Compound  System  Functional  Remark  Core-level Si 2p3/2 binding-energy shift (relative to Si bonded to H and 3 C in gaseous SiHMe3, after adding the adsorbate-free surface's work function) [eV]
bare (111)-oriented copper surface  Si atom (in C3H9Si; bonded to 3 C, and to 3 Cu of the surface) of the adsorbed product of the step SiHMe3 → SiMe3* + H*, coverage 1.14 per nm²  PBEsol ΔSCF on r²SCAN+rVV10 geometries  not checked against measurements; the product may have lower forms  -1.48